Simulation summary

GaRuSbO6 (P4_2nm) / r2SCAN / volume per atom: 10.7 Å3/atom